Formula	Symmetry	System	Functional	Remark	Result
W3Mn	Cmmm	-	SevenNet-l3i5 (machine-learned potential)	doubtful: it relaxed to a cell whose proportions differ from the given one's by over 8%; without LO-TO splitting	highest zone-center phonon frequency 233 cm-1
HfPt$_2$Ni	#123	-	DFT (PBEsol)	-	phonon-limited resistivity at 300 K 10 μΩ cm
Ca2Br7Cl	P1	-	DFT (PBEsol)	-	longitudinal speed of sound in a polycrystal 2.623 km/s; transverse speed of sound in a polycrystal 1.456 km/s; elastic Debye temperature 155.2 K
Cu$_2$SiS$_3$	#36	uniaxially strained by +2% along [100]	SevenNet-l3i5 (machine-learned potential)	-	energy relative to the unstrained cell 1.775 meV/atom; uniaxial stress, positive in tension 1.612 GPa